Computed values

Q: What does rSCAN give for a freestanding sheet of BiSbTe₃ (remark: doubtful)?
A: The ionisation energy is 5.33 eV.